First-principles data

compound  system  method  remark  total electron ionization cross section at 50 eV [Å²]  total electron ionization cross section at 70 eV [Å²]  total electron ionization cross section at 100 eV [Å²]  total electron ionization cross section at 200 eV [Å²]  total electron ionization cross section at 500 eV [Å²]  total electron ionization cross section at 1000 eV [Å²]
gaseous TaCl3I  name: trichloroiodotantalum  binary-encounter-Bethe (BEB) theory on G0W0 levels//ωB97X-D3(BJ)  not checked against measurements  19.8  20.2  19.0  14.4  8.16  4.87